With PBE, we obtain for orthorhombic InGaAsSb (#25) (+1.2% biaxial strain in the (001) plane) an elastic strain energy of 1.801 meV/atom and a mean in-plane stress (negative in compression) of 0.823 GPa.

Calculations on In2PAs (P-4m2) (+4.5% shear strain between [110] and [001]) with PBE yield an elastic strain energy of 6.188 meV/atom and a shear stress component of 1.609 GPa.

With PET-OMat-S (machine-learned potential), we obtain for cubic Al₃GaP₄ (aluminum gallium phosphide) (#215) (+0.8% biaxial strain in the (111) plane) an elastic strain energy of 1.524 meV/atom and a mean in-plane stress (negative in compression) of 1.434 GPa.

Calculations on monoclinic MnFeAlAs (manganese iron aluminum arsenide) (#4) (+2% uniaxial strain along [100], other dimensions held) with PET-OMat-S (machine-learned potential) yield an elastic strain energy of 3.245 meV/atom and a uniaxial stress (tension positive) of 3.835 GPa.

Calculations on rhombohedral GaAl₃O₆ (gallium aluminum oxide) (#146) (-1% uniaxial strain along [0001]) with AM05 (remark: doubtful: it includes the strain energy of another functional's geometry) yield an elastic strain energy of -1.072 meV/atom.

Calculations on monoclinic GeSiN₂O (#8) (-1.5% biaxial strain in the (001) plane) with PBE yield an elastic strain energy of 5.017 meV/atom and a mean in-plane stress (negative in compression) of -4.118 GPa.

With PBEsol, we obtain for Y2Sc3N5 (C2/m) (-0.75% biaxial strain in the (001) plane) an elastic strain energy of 2.014 meV/atom and a mean in-plane stress (negative in compression) of -3.301 GPa.

Calculations on tetragonal Ba₂ZrTiO₆ (barium zirconium titanium oxide) (#123) (+2.4% uniaxial strain along [001]) with PBEsol yield an elastic strain energy of 6.151 meV/atom and a uniaxial stress (tension positive) of 5.929 GPa.

Calculations on monoclinic HfPtS₄ (hafnium platinum sulfide) (#10) (+1.6% biaxial strain in the (001) plane, other dimensions held) with PBEsol (remark: doubtful: it includes the strain energy of another functional's geometry) yield an elastic strain energy of 2.342 meV/atom.

Calculations on HfZrCSe (R3m) (-2.4% biaxial strain in the (0001) plane) with WC yield an elastic strain energy of 19.29 meV/atom and a mean in-plane stress (negative in compression) of -8.013 GPa.

Calculations on SrSnNbTiO6 (F-43m) (-1.5% biaxial strain in the (001) plane) with PET-OMAD-S (machine-learned potential) yield an elastic strain energy of 6.848 meV/atom and a mean in-plane stress (negative in compression) of -6.043 GPa.

Calculations on tetragonal CdHg₃Te₄ (cadmium mercury telluride) (#115) (+4.5% shear strain between [100] and [001]) with PET-OMat-S (machine-learned potential) yield an elastic strain energy of 4.793 meV/atom and a shear stress component of 0.913 GPa.